First-principles data

crystal; case; method; remark; energy of reactive adsorption from the gas phase, negative for exothermic adsorption [eV]
AlEt3 adsorbed on Ge(100)-(2×1), with one Cl on each dimer atom; coverage 0.78 per nm², reacted: split into AlC4H10Cl (with Cl from the surface, on Cl) and C2H5 (on Ge), 1 Al-C bond opened; ωB97M-V//r²SCAN+rVV10; "not checked against measurements; counts from the monomer, though the vapour can be largely dimers; other products may be lower"; -2.09
AlMe adsorbed on hydroxylated α-Al2O3(0001), with 15.3 bridging OH per nm²; coverage 0.73 per nm², reacted: AlCH4 (with H from the surface, on O); RPBE-D3//r²SCAN+rVV10; "not checked against measurements; other products may be lower"; -3.41
ZnCl2/β-Ga2O3(010) adsorption system, bare surface; coverage 0.73 per nm², reacted: split into ZnCl (on Ga and O) and Cl (on Ga), 1 Zn-Cl bond opened; RPBE-D3//r²SCAN+rVV10; "not checked against measurements; the surface is metastable, as it has a lower form; other products may be lower"; -2.69
MeSO3H adsorbed on β-Si3N4(0001) with 6.0 NH2 and 6.0 NH per nm²; coverage 0.67 per nm², reacted: split into CH3SO3 (unbound) and H (on N), 1 O-H bond opened; HSE06-D3//r²SCAN+rVV10; "not checked against measurements; other products may be lower"; -1.64